Computed values

crystal & space group & case & theory & isomer shift against NpAl2 (Np) [mm/s] \\
\hline
Np$_2$PdNaSe$_4$ & Cmcm, orthorhombic & 237Np Mössbauer spectrum & DFT-r2SCAN & 18 \\